First-principles data

Task: estimate the rev-vdW-DF2 on r2SCAN+rVV10 geometries result for one Nb atom on free-standing monolayer h-BN with a four-atom hole (one N and its three neighbours) whose 6 rim atoms are replaced by O (remark: the same calculation in r2SCAN+rVV10 missed its lab check; the top is a crossing of two electronic states).
Answer: transition-state energy for penetration relative to the free atom -0.68 eV and E$_{TS}$ for penetration vs. adatom on the pristine sheet 0.35 eV

Q: What does RPBE ΔSCF on r2SCAN+rVV10 geometries give for a Cl atom (in AlCl2; bonded to Al, and to Ir of the surface) of reacted AlMeCl2 (split into AlCl2 (on Ir and O) and CH3 (on O)) on 0.25 ML O(fcc)/Ir(111)-(2×2) (areal coverage of 0.98 per square nanometer) (remark: its lab check passed, but had no case like this; other products may be lower)?
A: The E$_{B}$(Cl 2p3/2) (E$_{F}$ = 0, calibrated to one experimental line) is 198.49 eV.

Q: What does transition-state theory on r2SCAN+rVV10 give for a lone Co adatom on 3% biaxially compressed Ru(0001) (remark: not checked against measurements)?
A: The single-path hopping rate in the most favourable direction at 25 °C is 7.3e+09 s⁻¹, the single-path hopping rate in the most favourable direction at 100 °C is 2.3e+10 s⁻¹ and the single-path hopping rate in the most favourable direction at 250 °C is 8.8e+10 s⁻¹.

Task: estimate the r2SCAN+rVV10 result for the etch step (*O)3SiF + CHF3(g) → (*O)2SiF2 + *OCHF2 (CHF3 breaking the Si-O back bond) on amorphous SiO2 with 4.1 OH per nm² (at the Si that starts bonded to F at 1.58, O at 1.60, O at 1.61 and O at 1.63 Å, whose 1.63 Å bond breaks, 1.45 nm² cell) (remark: one patch of a glass that a learned potential made; one site of one small amorphous model; the reference surface relaxed to a lower form; the saddle may be that of another motion; the surface is metastable, as it has a lower form; so low a frequency is only rough).
Answer: lower limit of the transition-state imaginary vibrational frequency 57 1/cm